Compound	Space group	Case	Method	Remark	Result
AuAl	P21/m	Al on Au's site, site of multiplicity 2 and symmetry m, lowest such form found, cell with β = 92°	r2SCAN	-	point-defect relaxation volume from a 96-site supercell calculation 1.1 Å^3; Bader net charge of the aluminum atom in the antisite defect 0.71 e
O at an interstitial site in amorphous Ga-Zn oxide (Ga:Zn = 5:1 at. ratio)	-	at a site where it rests at charge 0 as a peroxide ion, with O bonded to Ga at 1.89 Å, and O bonded to Ga at 1.93 Å, Ga at 1.96 Å, Fermi level at the conduction band minimum, against ½O2	HSE06	a learned potential made the glass; not checked against measurements, and a related check on crystals missed; a single hole may be bound too weakly; one site in one model	energy of formation for charge state -1 0.21 eV
an isolated pair of neutral Ne atoms	-	lowest electronic state found, head-on collision, by centre-of-mass energy	scalar-relativistic CCSD(T)	the same calculation in r2SCAN missed its lab check on noble gases' repulsion below 80 eV	minimum interatomic separation R_min in a collision at 1 eV 1.783 angstrom; minimum interatomic separation R_min in a collision at 3 eV 1.548 angstrom; minimum interatomic separation R_min in a collision at 10 eV 1.289 angstrom; minimum interatomic separation R_min in a collision at 30 eV 1.047 angstrom; minimum interatomic separation R_min in a collision at 100 eV 0.690 angstrom; minimum interatomic separation R_min in a collision at 300 eV 0.4826 angstrom
Si(100)-(2×1)-H with singly H-terminated dimer atoms	-	reaction Si-H* + Si2Cl6 → Si-Si(SiCl3)Cl2* + HCl (ligand exchange on a hydrogen-ended surface; SiCl3 = trichlorosilyl), 1.18 nm² slab cell	r2SCAN+rVV10	-	new Si-Si bond length in the product 2.34 angstrom
two-atom system of uncharged He and Ni in free space	-	zero of energy at infinitely separated atoms, lowest electronic state obtained	scalar-relativistic LDA	not checked against measurements	potential energy of interaction with the atoms 2 Å apart 0.021 eV; potential energy of interaction with the atoms 2.2 Å apart 0.000 eV; potential energy of interaction with the atoms 2.4 Å apart -0.013 eV; potential energy of interaction with the atoms 2.6 Å apart -0.021 eV; potential energy of interaction with the atoms 2.8 Å apart -0.025 eV
underdense amorphous InGaZnO4 of density 5.53 g/cm³	-	O atom (bonded to 3 In at 2.09 to 2.16 Å), defect-free, melt-quenched sample 3	r2SCAN with semicore states	such values missed their lab check; a learned potential made the glass	¹⁷O quadrupolar coupling constant C_Q 3.17 MHz
Y-doped wurtzite Al0.75Sc0.25N with Y on 8.33% of cation sites	-	(0001) thin film, in-plane biaxial strain +1%, one Al32Sc12Y4N48 quasirandom supercell, homogeneous ferroelectric switching along the path through the planar h-BN-like configuration	HSE06 on r2SCAN+rVV10 geometries	-	calculated electronic band gap (at the transition state) 2.56 eV
the aqueous cleavage of the Si-N bond of Si(OH)3-N(CH3)2 (a cluster model of SiCN) by F⁻	-	3 further explicit waters, etchant at 1 mol/L, associative path	PBE0-D3(BJ)/SMD//B3LYP-D4	this method missed its lab check; ωB97M-V's Si-N barriers are far below those from measured etch rates	ΔG‡(25 °C, largest rise from reactants or any earlier minimum) 54.4 kJ/mol; log10 of the Eyring rate constant per bond (s⁻¹) at 25 °C and 1 M etchant 3.3